Computed values

formula	space group	case	method	remark	result
rutile-phase TiO₂ doped substitutionally with 1 Ba in place of Ti and interstitially with 2 H per 16 formula units	-	most stable ordering identified (P1), optimized at zero stress, undistorted rutile axes labeled so that a ≤ b	r2SCAN+rVV10	not checked against measurements; the rutile cell is partly reconstructed; the rutile cell can't hold a distortion that may lower it; the cell is polar, so this may be a frozen ferroelectric's response; undoped rutile TiO2 comes out much too soft; includes local shifts around the defects	ionic polarization calculated from formal charges 17.9 μC cm⁻²
HfIr3	Pm-3m	r2SCAN structure	DFT-HSE06	-	ballistic conductance per unit area across the (001) plane 0.784 ×10¹⁵ S/m²; ballistic conductance per unit area across the (110) plane 0.765 ×10¹⁵ S/m²; ballistic conductance per unit area across the (111) plane 0.787 ×10¹⁵ S/m²
GeS₂ in the amorphous state	-	one H2 molecule, diffusion bottleneck of a single cell, in an Ge9S9 ring, centered 2.64 Å from the closest atom of the guest-free glass, closest contact d(H–S) = 2.81 Å	r2SCAN+rVV10	not checked against measurements; a learned potential made the glass; one of the path's saddles is unconfirmed, so the barrier may be too low	activation energy for permeation, from the gas phase to the top of the easiest path through the glass 0.14 eV; diffusion activation energy ED (maximum along the most favourable pathway through the glass, measured from the most stable site) 0.24 eV; zero-point contribution to the permeation barrier 0.06 eV
near-interfacial V_O in an amorphous Al₂O₃/SiO₂ bilayer, both layers amorphous	-	within a-Al₂O₃, 4.4 Å beyond interface 1, first shell of 3 Al	TASK	one site in one model; includes a wider rearrangement of the stack; the same calculation in HSE06 missed its lab check	effective correlation energy U for defect charge q = 0 2.22 eV
amorphous In-Ga-Zn-O (In:Ga:Zn = 5:1:6)	-	O atom (neighbours Zn at 1.95 Å (which has 4 O), In at 2.10 Å (4 O), In at 2.14 Å (5 O); 2.85 Å from the defect) at an O vacancy (charge +1; the missing O was bonded to 3 In and 1 Zn; nearest metals Zn at 1.8 Å, In at 2.3 Å, In at 2.5 Å, In at 2.8 Å and In at 2.9 Å)	HSE06 on r2SCAN geometries	not checked against measurements; a learned potential made the glass; it may ionize in a larger cell; this form is never the stable one in HSE06	¹⁷O a_iso -68.7 MHz; ¹⁷O hyperfine tensor eigenvalue closest to zero -56.9 MHz; principal ¹⁷O hyperfine coupling constant of intermediate magnitude -57.1 MHz; largest-magnitude principal value of the ¹⁷O hyperfine tensor -92.1 MHz
NiSi	Pnma	Nᵢ diffusion	PBEsol on rescaled r2SCAN geometries	not checked against measurements; one hop wasn't confirmed by a DFT saddle, so a barrier may be higher; reaching this path from the most stable site may cost more	activation energy for migration along [100] neglecting zero-point energy 0.83 eV; ZPE-corrected migration barrier in the [100] direction (ZPE from r2SCAN) 0.80 eV
gaseous SiH(OCH3)3	-	-	ωB97X-D3(BJ)	-	permanent electric dipole moment (μ) 1.43 D
reaction Co(iPr-amd)2(g) + 2 SiH3N(CH3)2(g) → CoSi2(s) + 2 HN(CH3)2(g) + 2 CH3CCH(g) + 4 CH3CN(g) + C2H4(g) + 7 H2(g)	-	iPr-amd: N,N'-diisopropylacetamidinate	ωB97M-V with measured sublimation enthalpies and rev-vdW-DF2's formation energy of the solid	this method missed its lab check	reaction enthalpy at 298 K 8.17 eV
hydroxylated monoclinic HfO2(-111), with 2.3 terminal OH and 2.3 bridging OH per nm²	-	surface O atom (bonded to 2 H and Hf; donating an H bond to O; 0.1 Å above the adsorbate-free surface's top heavy atom) beside reacted hexafluoroacetylacetone (enol) (split into C5HF6O2 (on Hf) and H (on O)), coverage 0.76 per nm²	r2SCAN ΔSCF on r2SCAN+rVV10 geometries	its lab check passed, but had no case like this; other products may be lower	O 1s binding energy (referenced to the vacuum level of the adsorbate-free surface, calibrated to one measured line) 538.75 eV; ΔEB(O 1s) relative to the substrate line 3.54 eV; O 1s core-level shift excluding final-state screening, relative to the same line of the substrate 1.76 eV; final-state contribution to the O 1s core-level shift relative to the substrate peak 1.78 eV
the first intermediate in the aqueous cleavage of the Si-O bond of Si(OSiH3)(OH)2-OSiH3 (a cluster model of SiO2) by HF	-	2 further explicit waters, etchant at 1 mol/L, associative path; at this point: adduct	ωB97M-V/SMD//B3LYP-D4	-	bond order (Wiberg) of the Si–O linkage to the departing fragment 0.48; IAO-derived charge of the silicon center 1.91 e; IAO atomic charge on the departing O atom -0.96 e; Wiberg bond index of the newly formed Si–F bond 0.48
rutile TiO₂ supercell (8 formula units) with 1 Zr substituting for Ti	-	strained (110) film, lattice-matched in plane to MoO₂, space group No. 8, Cm	r2SCAN+rVV10	not checked against measurements; for one orientation of the dopants	O contribution to the valence band maximum 0.93; Ti contribution to the valence band maximum 0.06; normalized projection of the CBM onto Ti atoms 0.86; normalized projection of the CBM onto O atoms 0.08; normalized projection of the CBM onto Zr atoms 0.05
zinc-blende Ge₀.₅Si₀.₅	F-43m	rhenium-for-silicon substitution (Re_Si), ordered approximant, net defect charge -1 e	DFT-r2SCAN	-	isotropic on-site force constant of Re 21.3 eV/Å²
β-Si₃N₄	-	boron-for-silicon substitution (B_Si)	DFT-r2SCAN	-	shortest B–N separation, defect charge 0 1.59 Å; B off-site displacement, q = 0 0.09 Å
Ta₃N₅	Cmcm	ruthenium-for-tantalum substitution (Ru_Ta), 8f Wyckoff site, 6 N neighbours at a mean 2.09 Å, elemental reservoirs	rev-vdW-DF2 with HSE06 band edges	not checked against measurements	formation energy for EF in the middle of the band gap 5.93 eV; most stable charge state with the Fermi level at midgap 0.00 e
AlN	P6₃mc	slip by 1/3[-12-10] on the (10-10) plane, cut at d = 1.75 Å, normal strain ε⊥ = −3% (tension positive), with the work term of the constant normal stress included	DFT-r2SCAN	not checked against measurements	unstable stacking fault energy γ_usf with relaxation only normal to the slip plane 3019 mJ/m²; fractional slip displacement at the energy maximum, relaxed only along the plane normal 0.5; ideal shear strength (atoms relaxed only normal to the slip plane) 31.04 GPa
Al₂Zn₂Ca	I4/mmm	-	DFT-PBEsol	not checked against measurements	(ρ₀λ)_a, constant mean free path 11.1 ×10⁻¹⁶ Ω m²; (ρ₀λ)_c, constant mean free path 12.2 ×10⁻¹⁶ Ω m²; direction-averaged ρ₀λ product (constant mean free path approximation) 11.4 ×10⁻¹⁶ Ω m²
PdBa₂	Pnma	at the r2SCAN equilibrium geometry, lattice constants ordered b < a < c	r2SCAN+SOC	-	ballistic conductance per unit area across the (001) plane 0.138 ×10¹⁵ S/m²; ballistic conductance per unit area across the (100) plane 0.249 ×10¹⁵ S/m²; ballistic conductance per unit area across the (010) plane 0.234 ×10¹⁵ S/m²; ballistic conductance per unit area across the (110) plane 0.252 ×10¹⁵ S/m²; ballistic conductance per unit area across the (101) plane 0.224 ×10¹⁵ S/m²; ballistic conductance per unit area across the (011) plane 0.218 ×10¹⁵ S/m²
Ga₂O₃ in the amorphous state	-	Ga atom (bonded to 4 O; 3.84 Å from the defect) at an O vacancy (charge 0; the missing O was bonded to 3 Ga; nearest metals Ga at 1.3 Å, Ga at 1.8 Å, Ga at 1.9 Å, Ga at 3.2 Å and Ga at 3.4 Å)	HSE06 on r2SCAN geometries	such values missed their lab check; a learned potential made the glass; includes a lasting rearrangement of the glass	gallium-71 quadrupolar coupling C_Q -9.1 MHz
CH₃CHCH₂* -> CH₃CHCH* + H* on δ-Ni₂Si(100) with Ni termination, in the b < a < c setting	-	-	harmonic transition-state theory on optB88-vdW//rev-vdW-DF2	the same calculation in rev-vdW-DF2 missed its lab check on barriers	decadic logarithm of the forward rate coefficient in s⁻¹ at 200 °C 3.3; decadic logarithm of the forward rate coefficient in s⁻¹ at 300 °C 5.0; decadic logarithm of the forward rate coefficient in s⁻¹ at 400 °C 6.1; log10 of the reverse reaction rate per site in s⁻¹ at unit coverages and 300 °C 8.9; base-10 logarithm of the reactive sticking coefficient at 300 °C -0.7
aqueous conversion of [Hf(O2)(OH)3(H2O)2]⁻ (distorted pentagonal bipyramidal, singlet, ligand bound by 2 O) to [Hf(O2)(OH)3(H2O)]⁻ (trigonal prismatic, singlet, ligand bound by 2 O)	-	balanced by liquid water; ligand, in any protonation state: peroxide	PBE0-D3(BJ)/SMD//B3LYP-D4 with no outer waters	not checked against measurements	standard free energy change ΔG° at 25 °C -1.7 kJ/mol
cubic diamond (C)	-	aluminum-boron pair (Al_C–B_C), lowest-energy configuration for each charge state	DFT-r2SCAN	-	V_rel (q = +1, EF = VBM) 10.8 Å³; ΔV_rel (q = +1, EF = EC) 11.6 Å³; minimum dE_f/dε over defect orientations for biaxial tensile strain in the (001) plane, q = +1, EF at the VBM -585 meV/%; biaxial strain coefficient of the defect formation energy ((001) plane, tensile positive), highest value over all orientations, charge state +1, Fermi energy at the valence-band edge -520 meV/%; strain derivative of the defect formation energy for uniaxial stress along [110] (tensile strain positive), charge state +1, EF at the VBM, minimum over defect orientations -355 meV/%; max. dE_f/dε over orientations (uniaxial stress ∥ [110], tensile ε > 0, q = +1, EF = E_VBM) -222 meV/%
tin-doped ZrO₂ in the polar Pca2_1 phase, Sn on 3.12% of cation sites	-	cell and ions relaxed to zero stress, single Zr₃₁SnO₆₄ SQS cell, single-domain state, 1 along the long axis, 3 along P measured from the fluorite phase	r2SCAN+rVV10	not checked against measurements	elastic stiffness coefficient c11 (Voigt notation) 359 GPa; elastic stiffness coefficient c22 (Voigt notation) 384 GPa; elastic stiffness coefficient c33 (Voigt notation) 371 GPa; elastic stiffness coefficient c23 (Voigt notation) 123 GPa; elastic stiffness coefficient c13 (Voigt notation) 101 GPa; elastic stiffness coefficient c12 (Voigt notation) 139 GPa
the gas-phase reaction PdCl2 → PdCl + Cl	-	-	PBE0-D3(BJ)	spin-orbit coupling is treated only roughly	r(Pd-Cl), leaving ligand, reactant geometry 2.206 Å; total WMBO to the leaving ligand 0.74; inverse compliance constant of the breaking bond 236 N/m; Bader charge of the leaving ligand in the reactant -0.40 e; bond snapping energy (electronic, unrelaxed fragments) 231 kJ/mol
gas-phase reaction In(iBu)Cl2 → InCl2 + iBu	-	-	ωB97M(2)//PBE0-D3(BJ)	not checked against measurements	bond dissociation enthalpy at 298 K 262.9 kJ/mol